| Crystal | Case | Method | Remark | Result |
|---|---|---|---|---|
| HCHO* → CH2* + O* on Ir(111) precovered with 7.8 CO/nm² | 1.03 nm² surface supercell | harmonic transition-state theory on rev-vdW-DF2 | this method missed its lab check on clean surfaces' barriers; the layer rearranges into a higher form than its reference, and a lower one may exist | decadic logarithm of the forward rate coefficient in s⁻¹ at 200 °C 1.4; decadic logarithm of the forward rate coefficient in s⁻¹ at 300 °C 3.4; decadic logarithm of the forward rate coefficient in s⁻¹ at 400 °C 4.8; common logarithm of the rate constant of the back reaction in s⁻¹ per site, at 300 °C and unit coverages 4.1; common logarithm of the reaction probability per surface collision from the gas phase at 300 °C, layer blocking not included -8.3 |
| conversion of adsorbed 1,3-cyclohexadiene into cyclo[CH2CHCHCHCHCH]* and H* on Rh(111) precovered with 7.9 CO/nm² | 1.01 nm² cell, chd: 1,3-cyclohexadiene | harmonic transition-state theory on rev-vdW-DF2 | this method missed its lab check on clean surfaces' barriers | decadic logarithm of the forward rate coefficient in s⁻¹ at 200 °C 10.7; decadic logarithm of the forward rate coefficient in s⁻¹ at 300 °C 11.0; decadic logarithm of the forward rate coefficient in s⁻¹ at 400 °C 11.3; common logarithm of the rate constant of the back reaction in s⁻¹ per site, at 300 °C and unit coverages 7.9 |